DFT results

Rb2Pd3ZrS6 (Fmmm) was studied in r2SCAN + SOC, where its spin splitting of the valence band equals 0.00 meV, its spin-splitting coefficient α_VB equals 0.00 eV Å, its conduction-band spin splitting equals 0.00 meV and its coefficient α of the linear-in-k spin splitting in the conduction band equals 0.00 eV Å.